| Crystal | Symmetry | System | Theory | Remark | Formation energy (EF = Eg/2) [eV] |
|---|---|---|---|---|---|
| RbSbS₂ | No. 2 | S-site vacancy, Wyckoff position 2i (0.33, 0.98, 0.37), at the chemical potential limit that most favours the defect | r²SCAN+rVV10 with HSE06 band edges | further charges may be stable | 0.89 |